Simulation summary

| compound | symmetry | functional | enthalpy of formation [eV atom⁻¹] |
|---|---|---|---|
| Sr₄Rh | Cmce, no. 64 | r2SCAN+rVV10 | -0.1 |